Computed values

With r²SCAN, we obtain for ordered Sn0.5Si0.5O2 (space group Cmmm, No. 65) ([001]–[010] shear strain: +4.5%) a wavenumber of the lowest-lying optical phonon at the Brillouin zone centre (negative if imaginary) of 148.8 cm^-1, an average lattice thermal conductivity at room temperature of 24.60 W m-1 K-1 and a direction-averaged lattice contribution to the thermal conductivity at room temperature with every element isotopically pure of 25.48 W m-1 K-1.